Calculated properties

Q: What does r2SCAN+U give for MgCdFe15Ge7O32 [R3m, rhombohedral]?
A: The density is 5.46 g/cm³ and the energy above competing phases is 21 meV/atom.

Q: What does r2SCAN give for Sc2CoGa (103) [P4/mmm, tetragonal]?
A: The surface energy is 1.68 J/m2.

Q: What does r2SCAN give for a neutral O vacancy in NaLuO2 [R-3m]?
A: The change of the net moment by a vacancy is 0.00 μB.

Q: What does r2SCAN0 give for PtSnSi22O48 [C2/m, monoclinic]?
A: The calculated band gap is 6.17 eV.

Task: estimate the r2SCAN+rVV10 result for CsSc2O2N (0001) [P-3m1, trigonal] (remark: may be polar).
Answer: surface energy 2.07 J/m2

Q: What does the study of adsorption in HSE06 (starting from r2SCAN's structures) give for AgScHfSe2S2 (110) [P4_122, tetragonal] (slab: large)?
A: The adsorption energy of CO by HSE06 is -0.63 eV.

Task: estimate the r2SCAN result for Gd2RuO6 [P-3].
Answer: density 7.86 g/cm³, energy above competing phases 44 meV/atom, cohesive energy 6.01 eV/atom and states at Fermi level 0.12 per eV per atom

Task: estimate the r2SCAN result for IrCu17P9 [I-4m2, tetragonal].
Answer: density 7.04 g/cm³, energy above competing phases 66 meV/atom, cohesive energy 3.97 eV/atom and states at Fermi level 0.35 per eV per atom